DFT results

At the DFT-HSE06 level, monoclinic CuCdAlS3 (#8) (+1% biaxial strain in the (001) plane) shows a maximum distance from Cd to its first-shell neighbors of 2.593 Å and a strain along the (001) plane normal of -1.091 %.
According to DFT-PBEsol, CaZnGa2Al (I-4m2) (+1.5% biaxial strain in the (001) plane) (remark: without LO-TO splitting) has a highest Γ-point phonon frequency of 271 cm-1.
According to PET-MAD-S 1.6 (machine-learned potential), trigonal LaYCu2Si2 (#164) has a frequency of the lowest Γ-point optical mode (negative values denote imaginary frequencies) of 87.94 cm-1.
According to r²SCAN+D3(BJ), InSbTe3 (R3m) has a frequency of the lowest Γ-point optical mode (negative values denote imaginary frequencies) of 36.94 cm-1.